An isolated sheet of SnAsSe3 was studied in DFT-LDA, where its IP equals 5.28 eV.

Within DFT (PBE), AlB3As4 (Pmm2) (remark: doubtful: it includes the strain energy of another functional's geometry) is found to have a formation energy per atom of 0.41 eV/atom.

GdIn (Pm-3m) was studied in DFT (PBEsol) (remark: doubtful), where its density of states within about 0.2 eV of the Fermi energy equals 0.738 states/eV per atom and its spin polarisation near the Fermi level equals -42.71 %.

TiNbN2 (R-3m) was studied in DFT (PBEsol), where its atomic volume equals 10.0 Å3/atom.

Within DFT-LDA, Ta2CSi (R-3m) (remark: doubtful: it includes the strain energy of another functional's geometry) is found to have a formation energy per atom of -0.42 eV/atom.

Within DFT (PBE), a sheet of CdO (-1.2% biaxial strain in its plane) is found to have a maximum phonon frequency at Γ (simulation cell) of 483.4 cm^-1, a strain energy of 3.367 meV atom⁻¹ and a mean in-plane stress (σxx + σyy)/2 (negative in compression) of -0.825 N/m.

Within DFT (PBEsol), MgSnSTe (P4/mmm) is found to have a density of states within about 0.2 eV of the Fermi energy of 0.093 states/eV per atom.

Within DFT (PBE), MgBeSe2 (R-3m) is found to have an atomic volume of 17.8 Å3/atom.

Within DFT (PBE), C15 CaNi2 (remark: doubtful: it includes the strain energy of another functional's geometry) is found to have a formation energy per atom of -0.17 eV/atom.

K3PS2Se2 (Fmm2) was studied in r2SCAN meta-GGA, where its incompressibility equals 18 GPa.

TiMoCo2Si2 (Pmc21) (under 4 GPa) was studied in DFT (PBEsol), where its maximum first-shell Mo–neighbour separation r_max equals 2.837 Å and its volumetric change equals -1.647 %.

WMo3S8 (P-6m2) was studied in PBE+D3(BJ), where its formation energy per atom equals -1.01 eV/atom.